{"compound": "Pb substituting for Au at the Σ7 (321)[-111] symmetric tilt grain boundary in fcc Au", "system": "one Pb atom per 0.32 nm² of boundary, pulled along its normal at 0 K with the lateral lattice held, 44-site bicrystal 5.1 Å across at its narrowest with boundaries 12 Å apart", "method": "DFT (PBEsol)", "remark": "not checked against measurements; the boundary with Pb gave way in part first, so it may depend much on the loading steps", "change in the ideal tensile strength from the clean boundary's [%]": -23.2}
{"compound": "substitutional gold impurity at the Σ5 (310)[001] symmetric tilt grain boundary in face-centered cubic copper", "system": "one Au atom per 0.20 nm² of boundary, pulled along its normal at 0 K with the lateral lattice held, 40-site bicrystal 3.6 Å across at its narrowest with boundaries 12 Å apart", "method": "r2SCAN meta-GGA", "remark": "not checked against measurements; too small to tell from the scatter between runs", "change in the ideal tensile strength from the clean boundary's [%]": -2.8}
{"compound": "Bi substituting for Al at the Σ9 (221)[1-10] symmetric tilt grain boundary in fcc Al", "system": "bismuth at an areal density of one atom per 0.48 nm² of interface, tensile loading normal to the interface at 0 K, no transverse strain allowed, 80-site bicrystal with a minimum width of 5.6 Å and interfaces 14 Å apart", "method": "r2SCAN meta-GGA", "remark": "not checked against measurements; the boundary with Bi gave way in part first, so it may depend much on the loading steps", "change in the ideal tensile strength from the clean boundary's [%]": -30.5}